Computed values

At the HSE06 level, Ti replacing Zr adjacent to a F interstitial (Ti_Zr–F_i) in monoclinic ZrO2 (charge -2, spin 1/2, about C1 symmetry, nucleus: Zr with 7 O at 2.08 to 2.25 Å, 3.39 Å from the atom with the most spin) (remark: hardly checked against measurements for such a metal; the isotropic part is numerically unsure by about 3 MHz; the isotropic part lacks core polarization) shows a smallest-magnitude principal value of the ⁹¹Zr hyperfine tensor of -3.52 MHz, a ⁹¹Zr hyperfine interaction tensor eigenvalue of second-largest magnitude of -4.24 MHz and an A(⁹¹Zr) principal value (largest in magnitude) of -4.47 MHz.
At the HSE06 level, W replacing Hf adjacent to a Hf-site vacancy (W_Hf–V_Hf) in HfZrO4 (space group Pc) (polar orthorhombic phase, Hf and Zr in alternate (001) planes, charge -1, spin 1/2, about C1 symmetry, nucleus: Zr with 7 O at 2.03 to 2.30 Å, 4.17 Å from the atom with the most spin) (remark: this charge is never the stable one; the isotropic part is numerically unsure by about 3 MHz; the isotropic part lacks core polarization) shows a smallest-magnitude principal value of the ⁹¹Zr hyperfine tensor of -12.1 MHz, a ⁹¹Zr hyperfine interaction tensor eigenvalue of second-largest magnitude of -12.3 MHz and an A(⁹¹Zr) principal value (largest in magnitude) of -20.6 MHz.